First-principles data

Formula & Functional & Remark & Result \\
\hline
ScAlN$_{2}$ (110) [wurtzite (10-10)]/AgSbF$_{6}$ (110) & r2SCAN+rVV10 & - & work per unit area to separate the interface into two free surfaces 1.23 J m⁻²; closest atomic contact across the interface 1.89 Å; interface dipole barrier -2.44 eV \\
interface between Sr (111) and LaScO$_{3}$ (100) & r2SCAN+rVV10 with HSE06 band edges & - & Schottky barrier to the conduction band 1.24 eV \\
P42/nmc ZrO2(001) on P4/mmm TiAl(110) & r2SCAN+rVV10 & this method missed its lab check & bulk static dielectric constant of the film material along the film normal 18.1; bulk high-frequency dielectric constant of the film material along the film normal 4.73 \\
amorphous Ga$_{0.6}$Hf$_{0.4}$O$_{1.7}$ on a 4H-SiC substrate & r2SCAN with hybrid band edges & a learned potential made the glass & hole injection barrier 2.308 eV \\
Co$_{3}$Fe/amorphous Al$_{2}$O$_{3}$ & r²SCAN & a learned potential made the glass; this method failed a lab check: effective work function on HfO₂ & effective work function 4.432 eV \\
In2Se3-tet on WTe2 & r2SCAN+rVV10 with HSE06 band edges & this method failed a lab check: barrier for holes & valence band lineup (WTe$_{2}$ measured from In$_{2}$Se$_{3}$-tet) 0.710 eV \\
Pd$_{3}$Te$_{2}$ (010)/Y$_{2}$MoO$_{6}$ (100) & r2SCAN+rVV10 & this method failed a lab check: work of separation & work per unit area to separate the interface into two free surfaces 0.87 J m⁻² \\
interface of InAs with Al$_{0.6875}$Ga$_{0.3125}$Sb, strained to InAs (001) & HSE06 with spin–orbit coupling & - & conduction band lineup (Al$_{0.6875}$Ga$_{0.3125}$Sb measured from InAs) 1.362 eV; valence band lineup (InAs measured from Al$_{0.6875}$Ga$_{0.3125}$Sb) -0.363 eV; theoretical band gap of InAs 0.300 eV; theoretical band gap of Al$_{0.6875}$Ga$_{0.3125}$Sb 1.298 eV \\